Calculated properties

formula	symmetry	functional	remark	energy relative to the 1T phase [meV/atom]
NbTe2	Pa-3, No. 205	PET-OMAD-S (machine-learned potential)	doubtful: it includes the strain energy of another functional's geometry	369.6
ZrTe2	P63/mmc	rVV10	-	115.5